Calculations on amorphous B64Si36 oxynitride with 47% N with r2SCAN with HSE06's shift (remark: a learned potential made the glass) yield a computed Tauc gap of 4.73 eV and a refractive index at 633 nm of 1.653. Calculations on non-crystalline (La2O3)0.429(SiO2)0.571 with r2SCAN (remark: a learned potential made the glass) yield a formation energy of -3.429 eV/atom. With r2SCAN, we obtain for non-crystalline (HfO2)0.742(Al2O3)0.258 (remark: a learned potential made the glass) a static dielectric constant of 17.3. Calculations on non-crystalline Ge27As34S39 with r2SCAN with HSE06's shift (remark: a learned potential made the glass; this method failed a lab check: Tauc gap, between like materials) yield a computed Tauc gap of 1.22 eV. With r2SCAN, we obtain for a-Cu72W16Zr12 (remark: a learned potential made the glass) a density of 10.37 g/cm³, a mean coordination of 12.2, a mean bond length of 2.681 Å and a formation energy of 0.147 eV/atom. With r2SCAN, we obtain for amorphous Si50Na29B21 oxide (remark: a learned potential made the glass) a static dielectric constant of 5.07. Calculations on non-crystalline (HfO2)0.543(ZrO2)0.266(SiO2)0.128(Ta2O5)0.064 with r2SCAN with HSE06's shift (remark: a learned potential made the glass) yield a computed Tauc gap of 5.17 eV and a refractive index at 633 nm of 2.061. Calculations on non-crystalline (HfO2)0.713(Al2O3)0.17(SiO2)0.117 with r2SCAN (remark: a learned potential made the glass) yield a static dielectric constant of 15.1. With r2SCAN with HSE06's shift, we obtain for non-crystalline Si55N8H37 (at.%, ρ = 2.044 g/cm³) (remark: a learned potential made the glass; this method failed a lab check: refractive index) a refractive index at 633 nm of 3.187. Calculations on non-crystalline SiO1.53N0.313 with HSE06 (remark: a learned potential made the glass) yield a computed gap with tail states of 5.22 eV. Calculations on non-crystalline (In2O3)0.504(SnO2)0.316(ZnO)0.18 with r2SCAN (remark: a learned potential made the glass) yield a static dielectric constant of 15.7. Calculations on amorphous Al54Ta37Si9 oxide with a learned potential yield a density of 4.838 g/cm³, a number density of 74.07 atoms/nm³ and a mean coordination of the cations of 4.772. Calculations on non-crystalline (In2O3)0.653(SiO2)0.347 with r2SCAN with HSE06's shift (remark: a learned potential made the glass) yield a refractive index at 633 nm of 1.983. With r2SCAN+rVV10, we obtain for amorphous Zn53In34Al13 oxide (remark: a learned potential made the glass) a density of 5.771 g/cm³, a Young's modulus of 107 GPa, a mean coordination of the cations of 4.66, a mean bond length of 2.031 Å and a formation energy of -1.88 eV/atom. Calculations on amorphous Ta82La12Nb6 oxide with r2SCAN (remark: a learned potential made the glass) yield a static dielectric constant of 21.0. Calculations on non-crystalline (TiO2)0.639(Nb2O5)0.299(Ta2O5)0.061 with r2SCAN+rVV10 (remark: a learned potential made the glass) yield a density of 4.650 g/cm³, a Young's modulus of 92.8 GPa, a mean coordination of the cations of 5.70, a mean bond length of 1.954 Å and a formation energy of -3.05 eV/atom. Calculations on amorphous Al46Si42Ca12 oxynitride with 17% N with r2SCAN (remark: a learned potential made the glass) yield a static dielectric constant of 7.26. Calculations on amorphous Hf61Ta17Zr17Pb5 oxide with r2SCAN (remark: a learned potential made the glass) yield a static dielectric constant of 20.0. With r2SCAN, we obtain for non-crystalline (In2O3)0.754(SiO2)0.246 (remark: a learned potential made the glass) a static dielectric constant of 14.2. Calculations on non-crystalline Ge24As41Te27Se8 with r2SCAN with HSE06's shift (remark: a learned potential made the glass) yield a refractive index at 1550 nm of 4.079. With a learned potential, we obtain for non-crystalline Ge18As41Te5.7S35.3 a density of 3.729 g/cm³, a number density of 35.97 atoms/nm³ and a mean coordination of 2.779. With r2SCAN+rVV10, we obtain for non-crystalline (SnO2)0.773(In2O3)0.147(Ga2O3)0.08 (remark: a learned potential made the glass) a density of 6.446 g/cm³, a Young's modulus of 125 GPa, a mean coordination of the cations of 5.61, a mean bond length of 2.067 Å and a formation energy of -1.78 eV/atom. With r2SCAN with HSE06's shift, we obtain for non-crystalline (HfO2)0.678(Al2O3)0.17(ZrO2)0.152 (remark: a learned potential made the glass) a computed Tauc gap of 5.50 eV and a refractive index at 633 nm of 2.004. With r2SCAN, we obtain for non-crystalline (Al2O3)0.587(HfO2)0.413 (remark: a learned potential made the glass) a static dielectric constant of 10.8. Calculations on amorphous Sb47Ge23Te30 with r2SCAN with HSE06's shift (remark: a learned potential made the glass; this method failed a lab check: Tauc gap, between like materials) yield a computed Tauc gap of 0.343 eV. Calculations on non-crystalline As25Sb11Se64 with r2SCAN+rVV10 (remark: a learned potential made the glass) yield a density of 4.666 g/cm³, a Young's modulus of 17.4 GPa, a mean bond length of 2.486 Å and a formation energy of -0.0586 eV/atom. With r2SCAN with HSE06's shift, we obtain for non-crystalline Ge25Sb18S57 (remark: a learned potential made the glass; this method failed a lab check: Tauc gap, between like materials) a computed Tauc gap of 1.43 eV. Calculations on non-crystalline As27Te36Se30S7 with r2SCAN+rVV10 (remark: a learned potential made the glass) yield a density of 4.874 g/cm³, a Young's modulus of 17.9 GPa, a mean coordination of 2.36, a mean bond length of 2.550 Å and a formation energy of 0.0357 eV/atom. Calculations on amorphous Hf95Al5 oxide with r2SCAN with HSE06's shift (remark: a learned potential made the glass) yield a computed Tauc gap of 5.55 eV and a refractive index at 633 nm of 2.076. Calculations on non-crystalline Ge25Te14Se47S14 with r2SCAN with HSE06's shift (remark: a learned potential made the glass; this method failed a lab check: Tauc gap, between like materials) yield a computed Tauc gap of 1.54 eV. Calculations on non-crystalline Ge15Si24Se51S10 with r2SCAN+rVV10 (remark: a learned potential made the glass) yield a density of 3.478 g/cm³, a Young's modulus of 15.6 GPa, a mean coordination of 2.75, a mean bond length of 2.339 Å and a formation energy of -0.350 eV/atom. Calculations on non-crystalline (SiO2)0.82(TiO2)0.18 with r2SCAN (remark: a learned potential made the glass) yield a static dielectric constant of 4.92.